| Formula | Symmetry | Functional | Enthalpy of formation [eV/atom] | expt. |
|---|---|---|---|---|
| tetragonal palladium silicide | P4/nmm | SevenNet-l3i5 (machine-learned potential) | -0.62 | Pd2Si (P-62m): formation enthalpy = -240 kJ/mol (298 K) |